Calculations on BiPd2Rh (#123) with r2SCAN yield a CIE 1976 lightness of 83, a redness (a*) of 1, a b* coordinate in CIELAB colour space of -2 and a CIELAB chroma of 3.
With r2SCAN, we obtain for PdPt2Ga2 (C2/m) a CIE 1976 lightness of 80, a redness (a*) of 2, a b* coordinate in CIELAB colour space of 5 and a CIELAB chroma of 5.
With r2SCAN, we obtain for Sn2NiMg (#63) a CIE 1976 lightness of 82, a redness (a*) of 1, a b* coordinate in CIELAB colour space of 2 and a CIELAB chroma of 2.
With r2SCAN, we obtain for BaRh2AsP (Cmcm) a CIE 1976 lightness of 67, a redness (a*) of 3, a b* coordinate in CIELAB colour space of 2 and a CIELAB chroma of 3.
With r2SCAN, we obtain for GaCu2Sc3 (#123) a CIE 1976 lightness of 74, a redness (a*) of 3, a b* coordinate in CIELAB colour space of 7 and a CIELAB chroma of 7.
Calculations on Ni3InAs (Pmmn) with r2SCAN yield a CIE 1976 lightness of 74, a redness (a*) of 2, a b* coordinate in CIELAB colour space of 3 and a CIELAB chroma of 4.
With r2SCAN, we obtain for Ga3Pt2Sc2Si (#8) a CIE 1976 lightness of 78, a redness (a*) of 0.00, a b* coordinate in CIELAB colour space of 3 and a CIELAB chroma of 3.
Calculations on RuGe (#221) with r2SCAN yield a CIE 1976 lightness of 74, a redness (a*) of 0.00, a b* coordinate in CIELAB colour space of -9 and a CIELAB chroma of 9.
With r2SCAN, we obtain for InAu4AgMg2 (#166) a CIE 1976 lightness of 93, a redness (a*) of -2, a b* coordinate in CIELAB colour space of 0.00 and a CIELAB chroma of 2.
With r2SCAN, we obtain for Ga3CuLa (#119) a CIE 1976 lightness of 79, a redness (a*) of -1, a b* coordinate in CIELAB colour space of -1 and a CIELAB chroma of 2.
With r2SCAN, we obtain for YMg5Ni2 (Immm) a CIE 1976 lightness of 85, a redness (a*) of 0.00, a b* coordinate in CIELAB colour space of -3 and a CIELAB chroma of 3.
With r2SCAN, we obtain for Sc2Pt2Sn (C2/c) a CIE 1976 lightness of 75, a redness (a*) of 3, a b* coordinate in CIELAB colour space of 5 and a CIELAB chroma of 6.